With r2SCAN, we obtain for Hf2Ti2Nb3 intermetallic (R-3m) a mean Bader basin volume (Hf) of 18.8 Å³, a mean Bader basin volume (Ti) of 13.9 Å³ and a mean Bader basin volume (Nb) of 22.8 Å³.
Calculations on Ta4ZnGa intermetallic (P4/mcc) with r2SCAN yield a mean Bader basin volume (Ta) of 17.1 Å³, a mean Bader basin volume (Zn) of 15.0 Å³ and a mean Bader basin volume (Ga) of 16.3 Å³.
With r²SCAN+rVV10, we obtain for PdSeICl (P-1) a mean Bader basin volume (Pd) of 18.1 Å³, a mean Bader basin volume (Se) of 22.7 Å³, a mean Bader basin volume (I) of 39.7 Å³ and a mean Bader basin volume (Cl) of 26.3 Å³.
Calculations on YNi4Rh2 intermetallic (I4/mmm) with r2SCAN yield a mean Bader basin volume (Y) of 13.6 Å³, a mean Bader basin volume (Ni) of 12.5 Å³ and a mean Bader basin volume (Rh) of 16.0 Å³.